First-principles data

With PBEsol+DMFT, we obtain for Cr$_2$Ru$_3$Rh$_3$Zn$_4$ [Pmmm, No. 47] (1/1 superlattice) a maximum long-time d-shell magnetic moment in the paramagnetic phase of 0.923 Bohr magnetons, a highest instantaneous on-site magnetic moment of the d electrons of 2.240 Bohr magnetons and a quasiparticle mass renormalisation of 1.538.
Calculations on TiW [Pm-3m] with PBEsol+DMFT yield a maximum long-time d-shell magnetic moment in the paramagnetic phase of 0.173 Bohr magnetons, a highest instantaneous on-site magnetic moment of the d electrons of 1.601 Bohr magnetons and a quasiparticle mass renormalisation of 1.081.
Calculations on tetragonal CrB with PBEsol+DMFT yield a maximum long-time d-shell magnetic moment in the paramagnetic phase of 0.160 Bohr magnetons, a highest instantaneous on-site magnetic moment of the d electrons of 1.861 Bohr magnetons and a quasiparticle mass renormalisation of 1.229.
Calculations on HfRuSi [P$\bar{6}$m2, No. 187] with PBEsol+DMFT yield a maximum long-time d-shell magnetic moment in the paramagnetic phase of 0.075 Bohr magnetons, a highest instantaneous on-site magnetic moment of the d electrons of 1.460 Bohr magnetons and a quasiparticle mass renormalisation of 1.056.